DFT results

crystal & symmetry & case & functional & remark & Q (V_Zr mechanism, equilibrium, Zr-rich, from the most stable site) [eV] & equilibrium activation energy for diffusion by the N vacancy mechanism, relative to its most stable site (Zr-rich limit) [eV] & equilibrium activation energy for diffusion by the Zr vacancy mechanism, relative to its most stable site (N-rich limit) [eV] & Q (V_N mechanism, equilibrium, N-rich, from the most stable site) [eV] \\
\hline
ZrN & Fm-3m & solute Ag atoms, rich limits set by the pure elements or spontaneous vacancies, ignoring other compounds & optB86b-vdW on r2SCAN geometries & the same calculation in r2SCAN missed its lab check & 6.33 & 3.25 & 3.35 & 11.54 \\